Crystal & Space group & Functional & Remark & Result \\
\hline
GeB2ZrS3O3 & P1 & GGA-PBEsol & - & energy of formation -1.56 eV/atom \\
cubic Er1 Mo1 O6 Ra2 & Fm$\bar{3}$m & r²SCAN & doubtful: the cell isn't fully relaxed & net moment 0.20 μB/atom \\